Q: What does r2SCAN meta-GGA give for Au$_2$Si$_2$Y (P4/nmm, No. 129)?
A: The enthalpy of formation is -0.54 eV per atom.

Task: estimate the vdW-DF-cx result for Cs$_2$Mo$_3$Se$_3$Te$_3$W$_3$ (P-6, No. 174).
Answer: enthalpy of formation -0.52 eV per atom